Computed values

compound	symmetry	theory	result
Y2Co2Al	Immm	PBEsol	surface energy of the lowest termination of the easiest face 0.92 J/m²
SrPd3Al2	P6/mmm	r2SCAN	net magnetic moment 0.00 μB/atom
Ag1 As3 Sn2	Cc, #9	HSE06	theoretical band gap 0.00 eV
Fe3 Ti5	Im-3m, #229	r2SCAN with the RPA's correction	mean energy of a set of vacancies with the RPA's correction 1.64 eV